{"compound": "O vacancy with added H near the amorphous Al₂O₃/amorphous InGa₃Zn₂O₈ interface", "system": "1.2 Å into the amorphous Al2O3 from interface 1", "method": "DFT-r2SCAN", "remark": "one site in one model; one charge is only metastable; the passivant doesn't stay bonded at the defect; includes a wider rearrangement of the stack; its depth differs with its charge; the same calculation in HSE06 missed its lab check", "+3/+1 CTL referenced to the VBM of amorphous InGa₃Zn₂O₈ [eV]": 1.84}
{"compound": "O vacancy in the vicinity of the a-InGa₃Zn₂O₈/a-HfO₂ interface", "system": "4.1 Å into the amorphous InGa3Zn2O8 from interface 1, at a site bonded to 1 Ga + 2 In", "method": "HISS", "remark": "one site in one model; a metastable level in HSE06; the glass itself may hold the carrier; the same calculation in HSE06 missed its lab check", "+1/0 CTL referenced to the VBM of amorphous InGa₃Zn₂O₈ [eV]": 3.41}